| crystal | symmetry | case | functional | remark | result |
|---|---|---|---|---|---|
| Ge2MgO7Sr2(001) surface | P-42_1m, #113 | terminated by 2 Sr over 2 O, from the bulk band edges | r²SCAN | - | ionization energy 3.82 eV |
| Heusler GaNbNi2(111) surface | - | terminated by a half-occupied layer of Ga over Ni | r²SCAN | - | tensile surface stress averaged over directions 1.4 N/m |
| Sr2PdZn intermetallic | R3m, #160 | (0001)-oriented surface, terminated by Sr over PdZn | r2SCAN+rVV10 | - | mean surface energy 0.36 J/m²; cleavage energy 44.6 meV/Å²; mean tensile surface stress averaged over directions -0.3 N/m |
| Ca2NiAl3 intermetallic | P6_3/mmc, #194 | (10-11)-oriented surface, terminated by a half-occupied layer of Ni over Al | r²SCAN | - | outer atoms move out from slab middle (Ni) -0.61 Å |
| SrAg0.25Cu0.75As | P63/mmc | random alloy | r²SCAN | - | mean nearest neighbour distances (Ag–As) 2.60 Å; mean nearest neighbour distances (Cu–As) 2.46 Å |
| ZnInAsTe | R3m | O on As's site | r2SCAN+rVV10 with HSE06 band edges | - | unpaired electrons (charge +1) 0.00; unpaired electrons (charge 0) 1; unpaired electrons (charge -1) 0.00 |
| 27R-SiC | R3m | N on C's site, site 3a at 0 0 0.47, in the growth that favours it most | r2SCAN with HSE06 band edges | - | formation energy with Fermi level in mid gap 0.20 eV |
| NiSe2Te | P2_1, #4 | - | HSE06 | - | calculated layer band gap 1.75 eV |
| Cu3Ga3Se2Te4 | C2, #5 | V_{Se}⁰ defect, 2a position, fractional coordinates 0, 0.25, 0, selenium-rich environment | r2SCAN+rVV10 | - | formation energy 2.81 eV |
| Ta2Se | P4/nmm | neutral Ta vacancy, site 2c at 0.25 0.25 0.76, Ta-rich | r2SCAN+rVV10 | - | formation energy 0.67 eV |
| HgCdO2 | C2/m | (11-1) surface, ending in O over HgCd | r²SCAN | - | surface energy 0.42 J/m2 |
| scandium sesquitelluride | Fddd, #70 | Te vacancy (V_{Te}) diffusion, ion charge: -2, path: the easiest | HSE06 on a learned potential's paths | - | migration barrier 1.62 eV |
| Sr2La2MgRuO8 | P-1 | (001) surface, ending in half a plane of O over 2 Sr | r²SCAN | - | outer atoms move out from slab middle (O) -0.05 Å |
| HgCdSe2 (mercury cadmium selenide) | Cm, #8 | (010)-oriented surface, terminated by HgCdSe2 over HgCdSe2, from the bulk band edges | r2SCAN+rVV10 | - | electron affinity 5.57 eV |
| C2Ge2La5(110) surface | Pbam, #55 | terminated by Ge over 2 La | r²SCAN | - | work function 2.63 eV |
| PdSn3 | Cmce | (001) surface, ending in 3 Sn over 3 Sn | r²SCAN | - | work function 4.29 eV |
| m-zirconium oxide | - | Si_{Zr} defect | PBE0 | - | transition level above valence band (+1/0) 1.15 eV; transition level above valence band (0/-1) 5.12 eV |
| aluminium nitride | - | H_{N} defect | r2SCAN with HSE06 band edges | - | unpaired electrons (charge +2) 0.00; unpaired electrons (charge 0) 0.00; unpaired electrons (charge -1) 1; unpaired electrons (charge -2) 0.00 |
| In2AlN3 (indium aluminum nitride) | Cmc2_1, #36 | V_{Al} defect | r2SCAN with HSE06 band edges | further charges may be stable | transition level above valence band (+3/+2) 1.11 eV; transition level below conduction band (+3/+2) 0.95 eV; transition level above valence band (+2/+1) 1.50 eV; transition level below conduction band (+2/+1) 0.56 eV; transition level above valence band (+1/-1) 1.97 eV; transition level below conduction band (+1/-1) 0.09 eV |
| Co3Ga4 | R-3m | (01-12) surface, ending in 2 Ga over 2 Co | r²SCAN | - | work function 4.68 eV |
| Y3AlO6 | R-3 | (11-20) surface, ending in half a plane of O over Y, from the bulk band edges | r²SCAN | - | ionization energy 5.43 eV |
| sinoite (disilicon dinitride oxide) | - | Mo_{Si} defect, growth conditions giving the lowest defect formation energy | r2SCAN with HSE06 band edges | further charges may be stable | formation energy with Fermi level in mid gap 3.15 eV |
| LiCr3Cl8 (lithium chromium chloride) | R-3m, #166 | - | r2SCAN+U+rVV10 | - | calculated layer band gap 0.00 eV; calculated layer gap of one spin 5.24 eV |
| AlCu2GaS2Se2 | C2, #5 | Si_{Al} defect, growth conditions giving the lowest defect formation energy | r2SCAN with HSE06 band edges | further charges may be stable | formation energy with Fermi level at valence band top (charge +1) -0.49 eV; formation energy with Fermi level at valence band top (charge 0) 1.55 eV; formation energy with Fermi level at valence band top (charge -1) 3.54 eV |
| RbZnBe3F9 (rubidium zinc beryllium fluoride) | P-6c2, #188 | H_{i} defect, growth conditions giving the lowest defect formation energy | r2SCAN with HSE06 band edges | further charges may be stable | formation energy with Fermi level at valence band top (charge +1) -2.74 eV; formation energy with Fermi level at valence band top (charge 0) 3.18 eV; formation energy with Fermi level at valence band top (charge -1) 9.09 eV |
| BiSeTe(001) surface | C2/m, #12 | terminated by BiTe over Se, from the bulk band edges | HSE06 | - | ionization energy 4.80 eV |
| N12P6TeZn4(211) surface | I-43m, #217 | terminated by a half-occupied layer of N over N, from the bulk band edges | r²SCAN | - | electron affinity 1.85 eV |
| Na2Te | Fm-3m | (331) surface, ending in Na over Te | r2SCAN+rVV10 | - | outer atoms move out from slab middle (Na) -0.07 Å |
| YScTe3 | P21/m | (10-1) surface, ending in Te over Te and Sc | r2SCAN+rVV10 | - | outer atoms move out from slab middle (Te) 0.06 Å |
| GaAlN2 (gallium aluminum nitride) | P3m1, #156 | small hole polaron | r²SCAN | no self-trapped carrier was found | trapping energy 0.00 eV |
| PdSn2 intermetallic | I4_1/acd, #142 | (001)-oriented surface, terminated by 2 Sn over Pd and, on the other side, terminated by Pd over 2 Sn | r²SCAN | - | mean surface energy 0.80 J/m²; mean tensile surface stress averaged over directions 0.6 N/m |
| RaRe2O8 (radium rhenium oxide) | P-3m1, #164 | - | HSE06 | - | calculated layer band gap 6.02 eV |